First-principles data

We ran DFT-r2SCAN on orthorhombic Sc4InSnN (Cmcm, No. 63) and found that its optical absorption per unit volume of a small spherical particle in water between 400 and 700 nm is 16 μm²/μm³ and its optical absorption per unit volume of a small spherical particle in water between 700 and 1350 nm is 4.5 μm²/μm³.

When La2Ru2Zn (C2/c) is calculated with DFT-r2SCAN, the optical absorption per unit volume of a small spherical particle in water between 400 and 700 nm is 12 μm²/μm³ and the optical absorption per unit volume of a small spherical particle in water between 700 and 1350 nm is 4.1 μm²/μm³.